Computed values

Cs2Hg2Br2ICl3 (space group Pm)
functional: DFT-r2SCAN
remark: doubtful: the cell and its end members may not have kept one structure
energy relative to the composition-weighted average of CsHgBrI₂ and CsHgBrCl₂ in their P21/m forms: 6.738 meV/atom

monoclinic CsHgBrICl (space group P2₁/m, monoclinic)
functional: PBEsol+D3
remark: doubtful: it includes the strain energy of another functional's geometry
energy relative to the composition-weighted average of CsHgBrI₂ and CsHgBrCl₂ in their P21/m forms: -12.31 meV/atom